Crystal & Space group & Case & Functional & Result \\
\hline
baddeleyite-type HfO$_{2}$ & - & O interstitial paired with a Sn-on-Hf substitution, charge state -2 & r2SCAN meta-GGA & q$_{Bader}$(O) for one atom 2.8 Å from the defect center -1.28 e; q$_{Bader}$(O) for one atom 3.1 Å from the defect center -1.27 e; q$_{Bader}$(O) for one atom 3.2 Å from the defect center -1.35 e; q$_{Bader}$(O) for one atom 3.3 Å from the defect center -1.34 e; q$_{Bader}$(O) for one atom 3.4 Å from the defect center -1.34 e; q$_{Bader}$(O) for one atom 3.6 Å from the defect center -1.34 e \\
quartz (SiO$_{2}$) & No. 154 & O vacancy paired with a B-on-Si substitution, charge state +1 & r2SCAN meta-GGA & q$_{Bader}$(O) for one atom 3.4 Å from the defect center -1.61 e; q$_{Bader}$(Si) for one atom 3.7 Å from the defect center 3.24 e; q$_{Bader}$(Si) for one atom 3.9 Å from the defect center 3.23 e; q$_{Bader}$(Si) for one atom 4.1 Å from the defect center 3.23 e; q$_{Bader}$(O) for one atom 4.1 Å from the defect center -1.66 e; q$_{Bader}$(O) for one atom 4.7 Å from the defect center -1.61 e \\
sapphire (Al$_{2}$O$_{3}$) & - & O interstitial paired with a Si-on-Al substitution, charge state -1 & r2SCAN meta-GGA & q$_{Bader}$(O) for one atom 4.0 Å from the defect center -1.65 e; ⟨q$_{Bader}$⟩ over 2 O atoms at 4.1 Å from the defect centre -1.67 e; q$_{Bader}$(Al) for one atom 4.2 Å from the defect center 2.51 e; q$_{Bader}$(O) for one atom 4.4 Å from the defect center -1.66 e; q$_{Bader}$(O) for one atom 5.2 Å from the defect center -1.67 e; ⟨q$_{Bader}$⟩ over 2 O atoms at 6.3 Å from the defect centre -1.66 e \\